Simulation summary

- HfV2Ga4 (I4/mmm), (1 0 1) face, 8.0 Å film: HSE06 electron work function 4.6 eV
- HfSn4S2Se8 (P3m1), P substituting for S (site 2 of 2), 12.5% P: r²SCAN+D3(BJ) length of lattice vector a 3.792 Å, cell length c 30.47 Å, avg. dopant–NN distance (3 neighbors) 2.593 Å, ΔV/V (per-atom volumes) -0.453 %
- Fe3CoNi6 (P21/m), (0 1 0) face, 6.0 Å film: r²SCAN+rVV10 magnetic moment 1.5 μ_B/atom
- CeNi2Si2 (I4/mmm), (1 0 0) face, 8.0 Å film: PBEsol electron work function 3.9 eV
- Ti2V2C3 (C2/m), (0 0 1) face, 9.9 Å film: PBEsol (remark: doubtful: the cells may be in different spin or electronic states, so their differences needn't come from the stated change) mean density of states in a window of roughly ±0.2 eV centred on EF 0.509 states/eV per atom
- Ba2PtPd (P21/m), (0 1 0) face, 9.2 Å film: r2SCAN electron work function 2.8 eV
- Sr2Rh3Sb4 (Fmmm), (110) surface, 10.3 Å film: HSE06 (remark: doubtful: it includes the strain energy of another functional's geometry) surface energy per unit area 0.9 J/m2
- BaCaCdPAs (Cmc21), (1 0 0) face, 4.4 Å film: PBEsol conduction band minimum below the vacuum level 1.8 eV